- SrHg2F8 [I422]: r2SCAN shifted to the HSE06 gap theoretical onset above band gap 0.02 eV, onset of direct absorption at 10 per μm 2.38 eV, direct absorption at 589 nm 0.00 per μm, efficiency of an ideal solar cell 0.5 μm thick by direct absorption 3.6 %
- KZn2TlSb2 [P-3m1]: r2SCAN+rVV10 shifted to the HSE06 gap theoretical onset above band gap 0.45 eV, onset of direct absorption at 10 per μm 1.73 eV, direct absorption at 589 nm 31 per μm, efficiency of an ideal solar cell 0.5 μm thick by direct absorption 18.3 %
- NaGd2CuS4 [Cmcm]: r2SCAN shifted to the HSE06 gap theoretical onset above band gap 0.41 eV, onset of direct absorption at 10 per μm 3.31 eV, direct absorption at 589 nm 0.047 per μm, efficiency of an ideal solar cell 0.5 μm thick by direct absorption 11.8 %
- BaAg2HfSe4 [I222]: r2SCAN+rVV10 shifted to the HSE06 gap theoretical onset above band gap 0.43 eV, onset of direct absorption at 10 per μm 2.86 eV, direct absorption at 589 nm 2.7 per μm, efficiency of an ideal solar cell 0.5 μm thick by direct absorption 17.7 %
- Tl8PaSe6 [R-3]: r2SCAN+rVV10 shifted to the HSE06 gap theoretical onset above band gap 0.10 eV, onset of direct absorption at 10 per μm 3.10 eV, direct absorption at 589 nm 1.4 per μm, efficiency of an ideal solar cell 0.5 μm thick by direct absorption 22.2 %
- AmOS [Cmce]: r2SCAN shifted to the HSE06 gap theoretical onset above band gap 0.11 eV, onset of direct absorption at 10 per μm 2.19 eV, direct absorption at 589 nm 0.00 per μm, efficiency of an ideal solar cell 0.5 μm thick by direct absorption 19.0 %
- NaPb2LaS4 [I4/mmm]: r2SCAN+rVV10 shifted to the HSE06 gap theoretical onset above band gap 0.15 eV, onset of direct absorption at 10 per μm 2.31 eV, direct absorption at 589 nm 6.2 per μm, efficiency of an ideal solar cell 0.5 μm thick by direct absorption 28.6 %
- TlGeVCl6 [P312]: r2SCAN+U+rVV10 shifted to the HSE06 gap theoretical onset above band gap 0.03 eV, onset of direct absorption at 10 per μm 1.93 eV, direct absorption at 589 nm 16 per μm, efficiency of an ideal solar cell 0.5 μm thick by direct absorption 22.1 %
- Ca2PtRhO6 [C2/m]: r2SCAN shifted to the HSE06 gap theoretical onset above band gap 0.50 eV, onset of direct absorption at 10 per μm 2.15 eV, direct absorption at 589 nm 1.2 per μm, efficiency of an ideal solar cell 0.5 μm thick by direct absorption 21.1 %
- RbPaBi2 [R-3m]: r2SCAN shifted to the HSE06 gap + SOC theoretical onset above band gap 0.27 eV, onset of direct absorption at 10 per μm 1.43 eV, direct absorption at 589 nm 35 per μm, efficiency of an ideal solar cell 0.5 μm thick by direct absorption 23.3 %
- Fe2ScOsO8 [Cmmm]: r2SCAN+U shifted to the HSE06 gap theoretical onset above band gap 0.03 eV, onset of direct absorption at 10 per μm 1.85 eV, direct absorption at 589 nm 46 per μm, efficiency of an ideal solar cell 0.5 μm thick by direct absorption 31.7 %
- MgFe2NbO6 [P1]: r2SCAN+U shifted to the HSE06 gap theoretical onset above band gap 0.91 eV, onset of direct absorption at 10 per μm 3.13 eV, direct absorption at 589 nm 0.00 per μm, efficiency of an ideal solar cell 0.5 μm thick by direct absorption 3.8 %